{"formula": "In-Zn-O in the amorphous phase (In:Zn at. ratio 2:1)", "case": "O atom (bonded to 2 In and 2 Zn at 1.95 to 2.42 Å), melt-quench model no. 3, without defects", "xc": "HSE06 on r2SCAN geometries", "remark": "such values missed their lab check; a learned potential made the glass; the sign means little, as η is near 1", "¹⁷O quadrupolar coupling constant C_Q [MHz]": 1.79}
{"formula": "amorphous In-Ga-Zn-O (In:Ga:Zn = 1:2:1)", "case": "O atom (bonded to 1 In, 1 Ga and 1 Zn at 1.82 to 2.11 Å), melt-quench model no. 8, without defects", "xc": "HSE06 on r2SCAN geometries", "remark": "such values missed their lab check; a learned potential made the glass", "¹⁷O quadrupolar coupling constant C_Q [MHz]": 4.42}
{"formula": "amorphous InGaZnO4", "case": "O atom (bonded to 1 In, 1 Ga and 2 Zn; to 1 In, 1 Ga and 1 Zn without the defect; 3.97 Å from the defect) at an O vacancy holding two H (charge 0; as one H on metal and a hydroxyl; the missing O was bonded to 3 In; nearest metals In at 2.0 Å, In at 2.2 Å, In at 2.3 Å, Zn at 3.0 Å and In at 3.2 Å)", "xc": "HSE06 on r2SCAN geometries", "remark": "such values missed their lab check; a learned potential made the glass; includes a lasting rearrangement of the glass", "¹⁷O quadrupolar coupling constant C_Q [MHz]": 4.07}
{"formula": "Ga-Zn-O in the amorphous phase (Ga:Zn at. ratio 2:1)", "case": "O atom (bonded to 2 Ga and 1 Zn; 3.16 Å from the defect) at interstitial H (charge -1; as H on metal; nearest metals Ga at 1.6 Å, Ga at 2.5 Å, Ga at 2.9 Å, Ga at 3.0 Å and Ga at 3.2 Å)", "xc": "LAK on r2SCAN geometries", "remark": "such values missed their lab check; a learned potential made the glass; usually not the lowest form at this charge", "¹⁷O quadrupolar coupling constant C_Q [MHz]": 6.22}
{"formula": "amorphous In-Ga-Zn-O (In:Ga:Zn = 3:2:1)", "case": "O atom (bonded to 1 In, 1 Ga and 1 Zn; 3.47 Å from the defect) at interstitial H (charge +1; as a hydroxyl; nearest metals Ga at 2.4 Å, In at 2.6 Å, Ga at 2.7 Å, Ga at 2.7 Å and In at 3.2 Å)", "xc": "HSE06 on r2SCAN geometries", "remark": "such values missed their lab check; a learned potential made the glass", "¹⁷O quadrupolar coupling constant C_Q [MHz]": 4.97}
{"formula": "amorphous In-Ga-Zn-O (In:Ga:Zn = 1:4:1)", "case": "O atom (bonded to 3 Ga at 1.84 to 2.00 Å), melt-quench model no. 3, without defects", "xc": "HSE06 on r2SCAN geometries", "remark": "such values missed their lab check; a learned potential made the glass", "¹⁷O quadrupolar coupling constant C_Q [MHz]": 5.46}
{"formula": "In-Ga-O in the amorphous phase (In:Ga at. ratio 2:1)", "case": "O atom (bonded to 2 In and 1 Ga; 3.59 Å from the defect) at an O vacancy (charge 0; the missing O was bonded to 4 In; nearest metals In at 1.8 Å, In at 2.1 Å, In at 2.3 Å, In at 2.7 Å and Ga at 3.7 Å)", "xc": "r2SCAN", "remark": "such values missed their lab check; a learned potential made the glass", "¹⁷O quadrupolar coupling constant C_Q [MHz]": 5.41, "EFG asymmetry parameter η": 0.23}
{"formula": "In-Zn-O in the amorphous phase (In:Zn at. ratio 1:5)", "case": "O atom (bonded to 4 Zn; 4.00 Å from the defect) at interstitial H (charge -1; as H on metal; nearest metals Zn at 1.7 Å, Zn at 1.7 Å, Zn at 1.9 Å, Zn at 3.1 Å and Zn at 3.2 Å)", "xc": "LAK on r2SCAN geometries", "remark": "such values missed their lab check; a learned potential made the glass; usually not the lowest form at this charge", "¹⁷O quadrupolar coupling constant C_Q [MHz]": 1.08}
{"formula": "amorphous In-Ga-Zn-O (In:Ga:Zn = 5:1:6)", "case": "O atom (bonded to 1 In and 3 Zn; 3.77 Å from the defect) at an O vacancy with one H 2.6 Å away (charge -1; as H on metal; the missing O was bonded to 2 In and 2 Zn; the metals nearest to the vacant site are In at 1.6 Å, In at 1.9 Å, Zn at 2.6 Å, Zn at 2.7 Å and Zn at 2.9 Å)", "xc": "HSE06 on r2SCAN geometries", "remark": "such values missed their lab check; a learned potential made the glass; it may ionize in a larger cell; metals trap two of the electrons, and in HSE06 such forms are almost never as stable as charge +1", "¹⁷O quadrupolar coupling constant C_Q [MHz]": -3.59}
{"formula": "In-Ga-O in the amorphous phase (In:Ga at. ratio 1:5)", "case": "O atom (neighbours Ga at 1.80 Å (which has 4 O), Ga at 1.92 Å (5 O), In at 2.10 Å (5 O); 2.4 Å from the defect) at an O vacancy holding one H (charge -1; as H on metal; the missing O was bonded to 1 In and 2 Ga; nearest metals Ga at 1.6 Å, In at 1.7 Å, Ga at 2.2 Å, Ga at 3.3 Å and In at 3.4 Å)", "xc": "HSE06 on r2SCAN geometries", "remark": "such values missed their lab check; a learned potential made the glass; metals trap two of the electrons, and in HSE06 such forms are almost never as stable as charge +1; includes a lasting rearrangement of the glass", "¹⁷O quadrupolar coupling constant C_Q [MHz]": 5.33, "EFG asymmetry parameter η": 0.84}
{"formula": "amorphous In-Ga-Zn-O (In:Ga:Zn = 3:1:1)", "case": "O atom (bonded to 2 In, 1 Ga and 1 Zn; 3.04 Å from the defect) at an O vacancy (charge 0; the missing O was bonded to 1 In and 2 Ga; nearest metals In at 1.4 Å, Ga at 1.8 Å, Ga at 2.3 Å, In at 3.5 Å and In at 3.5 Å)", "xc": "r2SCAN", "remark": "such values missed their lab check; a learned potential made the glass; it may ionize in a larger cell", "¹⁷O quadrupolar coupling constant C_Q [MHz]": -2.34, "EFG asymmetry parameter η": 0.81}
{"formula": "In-Ga-O in the amorphous phase (In:Ga at. ratio 1:1)", "case": "O atom (bonded to 3 In and 1 Ga at 1.87 to 2.31 Å), melt-quench model no. 7, without defects", "xc": "HSE06 on r2SCAN geometries", "remark": "such values missed their lab check; a learned potential made the glass", "¹⁷O quadrupolar coupling constant C_Q [MHz]": 2.17}
{"formula": "Ga-Zn-O in the amorphous phase (Ga:Zn at. ratio 1:1)", "case": "O atom (bonded to 1 Ga and 2 Zn at 1.85 to 1.89 Å), melt-quench model no. 3, without defects", "xc": "r2SCAN", "remark": "such values missed their lab check; a learned potential made the glass", "¹⁷O quadrupolar coupling constant C_Q [MHz]": 3.56, "EFG asymmetry parameter η": 0.54}
{"formula": "amorphous Ga-Zn oxide (Ga:Zn = 5:1)", "case": "O atom (bonded to 2 Ga and 1 Zn at 1.83 to 1.92 Å), defect-free, quenched sample 8", "xc": "r2SCAN", "remark": "such values missed their lab check; a learned potential made the glass", "¹⁷O quadrupolar coupling constant C_Q [MHz]": 5.42, "EFG asymmetry parameter η": 0.32}
{"formula": "amorphous In-Ga-Zn-O (In:Ga:Zn = 1:3:6)", "case": "O atom (bonded to 1 In, 1 Ga and 1 Zn; 3.24 Å from the defect) at interstitial H (charge -1; as a hydroxyl; nearest metals Zn at 2.6 Å, Zn at 2.7 Å, Zn at 2.9 Å, Ga at 3.0 Å and In at 3.2 Å)", "xc": "HSE06 on r2SCAN geometries", "remark": "such values missed their lab check; a learned potential made the glass; it may ionize in a larger cell; metals trap two of the electrons, and in HSE06 such forms are almost never as stable as charge +1", "¹⁷O quadrupolar coupling constant C_Q [MHz]": 5.41}
{"formula": "amorphous In-Ga-Zn-O (In:Ga:Zn = 1:1:2)", "case": "O atom (bonded to 1 In, 1 Ga and 1 Zn; 1.57 Å from the defect) at interstitial H (charge +1; as a hydroxyl; nearest metals Ga at 2.5 Å, Zn at 2.6 Å, Ga at 2.7 Å, In at 2.7 Å and In at 2.8 Å)", "xc": "r2SCAN", "remark": "such values missed their lab check; a learned potential made the glass; includes a lasting rearrangement of the glass; the sign means little, as η is near 1", "¹⁷O quadrupolar coupling constant C_Q [MHz]": 3.09, "EFG asymmetry parameter η": 0.91}
{"formula": "amorphous In-Ga oxide (In:Ga = 1:2)", "case": "O atom (bonded to 1 In and 2 Ga at 1.81 to 2.10 Å), defect-free, quenched sample 4", "xc": "HSE06 on r2SCAN geometries", "remark": "such values missed their lab check; a learned potential made the glass", "¹⁷O quadrupolar coupling constant C_Q [MHz]": 6.07}
{"formula": "amorphous In-Ga-Zn-O (In:Ga:Zn = 2:1:2)", "case": "O atom (bonded to 1 Ga and 2 Zn; 3.02 Å from the defect) at an O vacancy (charge 0; the missing O was bonded to 1 In and 3 Zn; nearest metals Zn at 1.5 Å, In at 1.9 Å, Zn at 2.3 Å, Zn at 2.5 Å and Zn at 3.7 Å)", "xc": "LAK on r2SCAN geometries", "remark": "such values missed their lab check; a learned potential made the glass", "¹⁷O quadrupolar coupling constant C_Q [MHz]": 4.66}
{"formula": "In-Zn-O in the amorphous phase (In:Zn at. ratio 1:3)", "case": "O atom (bonded to 4 Zn at 1.94 to 2.05 Å), melt-quench model no. 7, without defects", "xc": "r2SCAN", "remark": "such values missed their lab check; a learned potential made the glass", "¹⁷O quadrupolar coupling constant C_Q [MHz]": 2.16, "EFG asymmetry parameter η": 0.54}
{"formula": "Ga-Zn-O in the amorphous phase (Ga:Zn at. ratio 1:5)", "case": "O atom (bonded to 4 Zn; 3.21 Å from the defect) at an O vacancy (charge 0; the missing O was bonded to 1 Ga and 3 Zn; nearest metals Ga at 1.6 Å, Zn at 1.7 Å, Zn at 2.6 Å, Zn at 2.8 Å and Ga at 3.2 Å)", "xc": "HSE06 on r2SCAN geometries", "remark": "such values missed their lab check; a learned potential made the glass", "¹⁷O quadrupolar coupling constant C_Q [MHz]": 5.02}
{"formula": "In-Zn-O in the amorphous phase (In:Zn at. ratio 5:1)", "case": "O atom (bonded to 3 In and 1 Zn at 2.14 to 2.44 Å), melt-quench model no. 4, without defects", "xc": "HSE06 on r2SCAN geometries", "remark": "such values missed their lab check; a learned potential made the glass", "¹⁷O quadrupolar coupling constant C_Q [MHz]": 3.83}
{"formula": "amorphous Ga-Zn oxide (Ga:Zn = 1:2)", "case": "O atom (bonded to 1 Ga and 2 Zn; to 1 Ga and 3 Zn without the defect; 3.02 Å from the defect) at an O vacancy holding one H (charge -1; as H on metal; the missing O was bonded to 1 Ga and 3 Zn; nearest metals Zn at 1.8 Å, Zn at 1.9 Å, Zn at 1.9 Å, Ga at 2.3 Å and Zn at 3.2 Å)", "xc": "r2SCAN", "remark": "such values missed their lab check; a learned potential made the glass; metals trap two of the electrons, and in HSE06 such forms are almost never as stable as charge +1", "¹⁷O quadrupolar coupling constant C_Q [MHz]": 4.38, "EFG asymmetry parameter η": 0.55}
{"formula": "amorphous In-Ga-Zn-O (In:Ga:Zn = 1:3:2)", "case": "O atom (bonded to 2 Ga and 1 Zn; to 3 Ga and 1 Zn without the defect; 2.42 Å from the defect) at an O vacancy (charge +2; the missing O was bonded to 3 Ga and 1 Zn; nearest metals Ga at 2.1 Å, Ga at 2.3 Å, Ga at 2.3 Å, Zn at 2.4 Å and Ga at 3.0 Å)", "xc": "HSE06 on r2SCAN geometries", "remark": "such values missed their lab check; a learned potential made the glass; the sign means little, as η is near 1", "¹⁷O quadrupolar coupling constant C_Q [MHz]": -3.37}
{"formula": "amorphous In-Ga-Zn-O (In:Ga:Zn = 2:1:3)", "case": "O atom (bonded to 1 In and 4 Zn; 3.13 Å from the defect) at an O vacancy (charge +2; the missing O was bonded to 2 In and 1 Zn; nearest metals Zn at 2.4 Å, Zn at 2.6 Å, In at 2.7 Å, In at 3.0 Å and In at 3.1 Å)", "xc": "r2SCAN", "remark": "such values missed their lab check; a learned potential made the glass", "¹⁷O quadrupolar coupling constant C_Q [MHz]": -1.90, "EFG asymmetry parameter η": 0.34}
{"formula": "amorphous In-Ga-Zn-O (In:Ga:Zn = 2:3:1)", "case": "O atom (bonded to 1 In and 2 Ga; to 1 In and 3 Ga without the defect; 2.81 Å from the defect) at interstitial H (charge -1; as a hydroxyl; nearest metals In at 2.6 Å, Ga at 2.8 Å, In at 2.9 Å, Ga at 3.0 Å and In at 3.1 Å)", "xc": "HSE06 on r2SCAN geometries", "remark": "such values missed their lab check; a learned potential made the glass; metals trap two of the electrons, and in HSE06 such forms are almost never as stable as charge +1; includes a lasting rearrangement of the glass", "¹⁷O quadrupolar coupling constant C_Q [MHz]": 5.58}
{"formula": "Ga2O3 in the amorphous phase", "case": "O atom (bonded to 3 Ga; 3.15 Å from the defect) at interstitial H (charge +1; as a hydroxyl; nearest metals Ga at 2.5 Å, Ga at 2.5 Å, Ga at 2.7 Å, Ga at 2.9 Å and Ga at 3.1 Å)", "xc": "r2SCAN", "remark": "such values missed their lab check; a learned potential made the glass", "¹⁷O quadrupolar coupling constant C_Q [MHz]": 5.49, "EFG asymmetry parameter η": 0.41}
{"formula": "In2O3 in the amorphous phase", "case": "O atom (neighbours In at 2.10 Å (which has 5 O), In at 2.15 Å (6 O), In at 2.23 Å (6 O); 1.64 Å from the defect) at an O vacancy holding one H (charge +1; as H on metal; the missing O was bonded to 4 In; nearest metals In at 2.3 Å, In at 2.4 Å, In at 2.5 Å, In at 2.5 Å and In at 3.0 Å)", "xc": "r2SCAN", "remark": "such values missed their lab check; a learned potential made the glass", "¹⁷O quadrupolar coupling constant C_Q [MHz]": 3.61, "EFG asymmetry parameter η": 0.31}
{"formula": "In-Zn-O in the amorphous phase (In:Zn at. ratio 1:1)", "case": "O atom (bonded to 3 In and 1 Zn; 3.64 Å from the defect) at interstitial H (charge -1; as a hydroxyl; nearest metals Zn at 2.3 Å, In at 2.5 Å, Zn at 2.5 Å, Zn at 2.7 Å and In at 3.0 Å)", "xc": "r2SCAN", "remark": "such values missed their lab check; a learned potential made the glass; it may ionize in a larger cell; metals trap two of the electrons, and in HSE06 such forms are almost never as stable as charge +1; includes a lasting rearrangement of the glass; the sign means little, as η is near 1", "¹⁷O quadrupolar coupling constant C_Q [MHz]": 1.57, "EFG asymmetry parameter η": 0.97}
{"formula": "amorphous In-Ga oxide (In:Ga = 3:1)", "case": "O atom (bonded to 3 In; 3.92 Å from the defect) at interstitial H (charge +1; as a hydroxyl; nearest metals In at 2.5 Å, In at 2.7 Å, In at 2.9 Å, In at 3.2 Å and In at 3.3 Å)", "xc": "r2SCAN", "remark": "such values missed their lab check; a learned potential made the glass", "¹⁷O quadrupolar coupling constant C_Q [MHz]": 6.55, "EFG asymmetry parameter η": 0.42}
{"formula": "amorphous In-Ga-Zn-O (In:Ga:Zn = 2:1:1)", "case": "O atom (bonded to 2 In and 2 Zn; 3.66 Å from the defect) at two interstitial H from a split H2 (charge 0; as one H on metal and a hydroxyl; the metals nearest to either H are In at 1.7 Å, Zn at 2.5 Å, Ga at 2.6 Å, In at 2.6 Å and Ga at 3.0 Å)", "xc": "LAK on r2SCAN geometries", "remark": "such values missed their lab check; a learned potential made the glass; the structure isn't a minimum in HSE06", "¹⁷O quadrupolar coupling constant C_Q [MHz]": -4.58}
{"formula": "amorphous In-Ga-Zn oxide (In:Ga:Zn = 10:1:1)", "case": "O atom (bonded to 3 In; 3.01 Å from the defect) at interstitial H (charge +1; as a hydroxyl; nearest metals In at 2.6 Å, In at 2.6 Å, Zn at 2.7 Å, In at 2.8 Å and In at 3.3 Å)", "xc": "HSE06 on r2SCAN geometries", "remark": "such values missed their lab check; a learned potential made the glass", "¹⁷O quadrupolar coupling constant C_Q [MHz]": 5.38}